Computed values

[HSE06] PdTl2BrCl5 [I4mm] (remark: doubtful: the cell and its end members may not have kept one structure): mixing energy relative to PdTl₂Cl₆ and PdTl₂Br₆ in the Fm3̄m structure = 1.456 meV atom⁻¹